ordered K₀.₂₅Na₀.₇₅F (Pm-3m, No. 221) by PET-MAD-S 1.6 (machine-learned potential) → NaF–KF mixing energy (Fm-3m endmembers as reference) 87.95 meV atom⁻¹